ScAgZnAsP (space group P3m1) by GGA-PBE → average volume per atom 19.0 Å^3/atom
gold scandium indium sulfide (Au2ScInS4) (space group P2/m) by r²SCAN → average volume per atom 23.5 Å^3/atom
ThNCl (thorium nitride chloride) (space group P4/nmm) by HSE → average volume per atom 19.4 Å^3/atom
Sr2Bi2CuO6 (space group I4/mmm) by r²SCAN → average volume per atom 15.3 Å^3/atom